r²SCAN predicts that SbAs3 in Pmm2 has a ρλ along the worst axis of 142 ×10⁻¹⁶ Ω m².